compound & symmetry & case & method & substitution energy E_sub [eV] \\
\hline
Pd6CuSn2 & P42/mnm & In_Pd defect (13-fold site), 1 in 24 & DFT (r2SCAN) & 0.83 \\